We ran HSE06 on CsAgCl2 [R-3m, No. 166] and found that its calculated direct gap Eg,dir is 5.381 eV.
When Cs2RbKF4 [P2/m, No. 10] (at the lattice parameters of Cs2RbTlF4) is calculated with HSE06, the calculated direct gap Eg,dir is 7.293 eV.
As measured, unstrained SrTaNO2 (perovskite, I4/mcm) has an optical gap of 2.1 eV (powder, 298 K, diffuse reflectance onset). When SrTaNO2 [P4mm, No. 99] (at the lattice parameters of BaTaNO2) is calculated with DD-r2SCANH, the calculated direct gap Eg,dir is 3.395 eV.
We ran PBEsol on SrHOI [P63mc, No. 186] (-2% equibiaxial strain in (0001)) and found that its calculated direct gap Eg,dir is 3.389 eV.
We ran r2SCAN+rVV10 on Al4S4TeSe [Cm, No. 8] and found that its calculated direct gap Eg,dir is 1.600 eV.
When Ba2CaO3 [Immm, No. 71] is calculated with HSE06, the calculated direct gap Eg,dir is 3.495 eV.
We ran HSE06 on In3Al2P3Sb2 [R3m] (+1.5% shear strain between [11-20] and [0001]) and found that its calculated direct gap Eg,dir is 0.232 eV, its E_strain is 0.559 meV atom⁻¹ and its shear stress σs is 0.442 GPa.
We ran HSE12 on aluminium monotelluride (AlTe) [Fmm2, No. 42] and found that its calculated direct gap Eg,dir is 2.775 eV.
We ran DD-r2SCANH on Cs4Cu4Te3Se [Cm, No. 8] and found that its calculated direct gap Eg,dir is 3.351 eV.
We ran HSE06 on TiSiO4 [I41/a] and found that its calculated direct gap Eg,dir is 4.300 eV.
We ran r2SCAN+rVV10 on Cs2Li3At5 [C2/m] and found that its calculated direct gap Eg,dir is 3.391 eV.
We ran GLLB-SC on bcc SeF6 [Im-3m] and found that its calculated direct gap Eg,dir is 7.863 eV.
We ran HSE06 on ordered NaBr0.25Cl0.75 [Amm2, No. 38] and found that its calculated direct gap Eg,dir is 5.576 eV.
We ran HSE06+D3 on BaSeSO6 [R3, No. 146] and found that its calculated direct gap Eg,dir is 5.495 eV.
When Na2PbI4 [Cmmm, No. 65] (+1.2% equibiaxial strain in (001)) is calculated with LDA, the calculated direct gap Eg,dir is 2.864 eV.
We ran evGW@r2SCAN on Sc5Ga3N8 [Pmmm] (on the lattice of Sc5In3N8) and found that its calculated direct gap Eg,dir is 1.897 eV.
In the lab, unstrained Ga2Se3 (α, sphalerite, F-43m) shows a smallest direct gap of 2.1 eV. When gallium sesquiselenide (Ga2Se3) [I41md, No. 109] (+2.4% equibiaxial strain in (001)) is calculated with DD-RSH-CAM, the calculated direct gap Eg,dir is 3.260 eV.
When CdMgSSe [Cm, No. 8] is calculated with r2SCAN, the calculated direct gap Eg,dir is 2.211 eV.
We ran PBEsol on SrBi2O6 [P-31m] (+3% biaxial strain in the (10-10) plane) and found that its calculated direct gap Eg,dir is 1.495 eV.
When Pb3CdSSe3 [Imm2, No. 44] (-1% equibiaxial strain in (001)) is calculated with HSE12, the calculated direct gap Eg,dir is 1.730 eV.
We ran DD-r2SCANH on Li2ScGaS4 [I-4, No. 82] and found that its calculated direct gap Eg,dir is 4.885 eV.
We ran OFR2 on BaNaN [I4mm, No. 107] and found that its calculated direct gap Eg,dir is 0.527 eV.
When Cu4TiTe4 [I-42m] is calculated with HISS+SOC, the calculated direct gap Eg,dir is 1.880 eV.
When SrBi2S4 [Cmcm] is calculated with HSE06, the calculated direct gap Eg,dir is 1.575 eV.